Simulation summary

| Crystal | Symmetry | Functional | Colour CIELAB (L*) | Colour CIELAB (a*) | Colour CIELAB (b*) | Colour CIELAB (C*) |
|---|---|---|---|---|---|---|
| Al₃Au₂Sr | #12 | DFT-r2SCAN | 78 | 6 | 7 | 10 |